Task: estimate the DFT (PBEsol) result for rhombohedral La$_2$AsBi (R$\bar{3}$m, rhombohedral).
Answer: cell volume per atom 32 Å³ per atom

Q: What does r2SCAN+D3(BJ) give for orthorhombic Rh$_2$B (010) (Pnma, orthorhombic) (film 7.5 angstroms in thickness)?
A: The surface energy γ is 2.5 J/m2.

Task: estimate the DFT (PBEsol) result for hexagonal Al$_3$PtMg$_3$Ge$_2$ (P$\bar{6}$2m, hexagonal).
Answer: elastic constant C$_{33}$ 136.4 GPa, elastic constant C$_{44}$ 43.46 GPa, Voigt-Reuss-Hill Poisson ratio ν$_{VRH}$ 0.277, longitudinal sound velocity v$_l$ (polycrystalline) 5.269 km s⁻¹, v$_t$ (polycrystal) 2.925 km s⁻¹ and Debye temperature from elastic constants 373.8 K

Task: estimate the DFT (r2SCAN) result for orthorhombic Mo$_2$BC (Cmcm, orthorhombic).
Answer: formation energy per atom -0.3 eV per atom

Task: estimate the hybrid DFT (HSE06) result for a neutral Fe-on-Pd antisite (next to 4 Fe, 3 Ni, 3 Pd and 2 Pt) in Fe3PtPd3Ni5 (Pm) (24-atom cell).
Answer: electronic density of states near the Fermi level (within about 0.4 eV) 0.249 states/eV per atom, spin polarization around the Fermi energy -26.18 %, total spin magnetic moment of the cell 34.79 μB and max. atomic spin moment m$_s$ 3.615 μB

Task: estimate the hybrid DFT (HSE06) result for V$_{\mathrm{Cu}}$[0] in tetragonal Al$_5$CuTa$_2$ (P4/mmm, tetragonal) (32-atom supercell, referenced to the pure elements) (remark: doubtful: it includes the strain energy of another functional's geometry).
Answer: energy of formation 1.6 eV

Task: estimate the hybrid DFT (HSE06) result for MgPd4Sb (C2/m).
Answer: electronic density of states near the Fermi level (within about 0.4 eV) 0.291 states/eV per atom

Task: estimate the PBEsol+DMFT result for Nb substituting for Sb (3-fold site) in Sb2AsS2 (C2/m) (1 in 12).
Answer: highest long-lived on-site d-electron moment in the paramagnetic (PM) phase 0.274 μB and largest instantaneous d-shell magnetic moment 1.671 μB

Task: estimate the hybrid DFT (HSE06) result for tetragonal InZnHf$_2$ (P4/mmm, tetragonal) (remark: doubtful: it includes the strain energy of another functional's geometry).
Answer: formation energy per atom -0.2 eV per atom

Q: What does DFT (PBEsol) give for tetragonal AlZr$_4$ (110) (I4/m, tetragonal) (film 19.8 angstroms in thickness)?
A: The WF is 3.4 eV.

Q: What does DFT (PBEsol) give for AuIn2 (I4/mcm)?
A: The B$_0$ is 79 GPa.

Task: estimate the DFT (r2SCAN) result for orthorhombic Zn$_4$Eu$_2$SiGe$_3$ (Amm2, orthorhombic).
Answer: electronic density of states near the Fermi level (within about 0.4 eV) 0.525 states/eV per atom, spin polarization around the Fermi energy 53.92 % and max. atomic spin moment m$_s$ 6.504 μB

Task: estimate the DFT (PBEsol) result for V$_{\mathrm{Ti}}$[0] in rhombohedral Hf$_2$TiCr$_2$N$_5$ (R$\bar{3}$m, rhombohedral) (40-atom supercell).
Answer: electronic density of states near the Fermi level (within about 0.4 eV) 0.391 states/eV per atom, spin polarization around the Fermi energy 21.39 % and max. atomic spin moment m$_s$ 2.192 μB

Q: What does DFT (r2SCAN) give for Cl$_{\mathrm{P}}$ (6-fold site) in orthorhombic Co$_5$LaP$_3$ (Cmcm, orthorhombic) (1-in-12 replacement)?
A: The electronic density of states near the Fermi level (within about 0.4 eV) is 0.653 states/eV per atom.

Task: estimate the DFT (PBEsol) result for tetragonal ScCaSb (100) (I4/mmm, tetragonal) (film 4.5 angstroms in thickness).
Answer: electronic density of states near the Fermi level (within about 0.2 eV) 2.042 states/eV per atom

Q: What does r2SCAN+rVV10 give for NbCo4Ni (F-43m)?
A: The electronic density of states near the Fermi level (within about 0.4 eV) is 1.067 states/eV per atom, the spin polarization around the Fermi energy is -58.95 % and the max. atomic spin moment m$_s$ is 1.756 μB.

Q: What does HSE06+D3 give for a sheet of AsNbO4 (P-1) (2 layers)?
A: The conduction band minimum below the vacuum level is 3.0 eV.

Q: What does HISS give for Ge$_{\mathrm{Si}}$[0] (next to 2 Ge and 2 Si) in orthorhombic ordered Sn$_{0.125}$Ge$_{0.125}$Si$_{0.75}$ (Amm2, orthorhombic) (64-atom supercell)?
A: The calculated widest gap in the density of states around E$_F$ is 0.885 eV and the calculated electronic gap between occupied and empty levels is 0.885 eV.

Q: What does PET-OMat-S+D3(BJ) (machine-learned potential) give for triclinic Ti$_4$Cd$_3$MgN$_8$ (P1, triclinic)?
A: The Debye temperature from elastic constants is 424.1 K.

Q: What does DFT-LDA give for monoclinic Zn$_2$Pt$_2$Ti (C2/m, monoclinic)?
A: The electronic density of states near the Fermi level (within about 0.2 eV) is 0.578 states/eV per atom.

Q: What does DFT-LDA give for orthorhombic Zn$_3$AgRh$_2$ (Cmmm, orthorhombic)?
A: The electronic density of states near the Fermi level (within about 0.4 eV) is 0.242 states/eV per atom.

Q: What does BEEF-vdW give for NbWSiC3 (Cm)?
A: The calculated bandgap energy is 0.0 eV.

Q: What does HISS+SOC give for O$_{\mathrm{i}}$[0] in orthorhombic Sr$_3$GeO (Imma, orthorhombic) (30-atom supercell)?
A: The calculated widest gap in the density of states around E$_F$ is 0.985 eV and the calculated electronic gap between occupied and empty levels is 0.985 eV.

Task: estimate the MGGAC result for tetragonal Nb$_5$Ta$_4$Ti (P4/mmm, tetragonal).
Answer: electronic density of states near the Fermi level (within about 0.2 eV) 1.521 states/eV per atom

Q: What does DFT (PBEsol) give for orthorhombic IrScY (Pnma, orthorhombic)?
A: The Debye temperature from elastic constants is 174.9 K.

Q: What does DFT (PBEsol) give for Si$_{\mathrm{C}}$ in hexagonal GaMnMoC (P6$_3$mc, hexagonal) (1-in-8 replacement)?
A: The substitution energy E$_{sub}$ is 1.6 eV.

Q: What does DFT-LDA give for orthorhombic PtSi$_2$ (Pnnm, orthorhombic)?
A: The electronic density of states near the Fermi level (within about 0.4 eV) is 0.331 states/eV per atom.

Task: estimate the SOGGA result for V$_{\mathrm{As}}$[0] (site 7 of 8) in monoclinic AlGa$_3$In$_4$As$_8$ (Pm, monoclinic) (32-atom supercell, referenced to the pure elements) (remark: doubtful: it includes the strain energy of another functional's geometry).
Answer: energy of formation 2.6 eV

Q: What does DFT-LDA give for hexagonal Sc$_2$Se (10$\bar{1}$1) (P6$_3$/mmc, hexagonal) (film 8.9 angstroms in thickness)?
A: The WF is 3.6 eV.

Task: estimate the DFT (r2SCAN) result for V$_{\mathrm{Sb}}$[0] (next to 3 Cu) in hexagonal CuPtBa$_2$Sb$_2$ (P$\bar{6}$m2, hexagonal) (24-atom supercell, referenced to the pure elements) (remark: doubtful).
Answer: energy of formation 3.2 eV

Q: What does HSEsol give for monoclinic AlAg (100) (C2/m, monoclinic) (film 8.2 angstroms in thickness)?
A: The WF is 4.4 eV.

Q: What does DFT-LDA give for trigonal ZnSrO$_2$ (10$\bar{1}$0) (P3$_1$21, trigonal) (film 11.4 angstroms in thickness)?
A: The surface energy γ is 1.4 J/m2.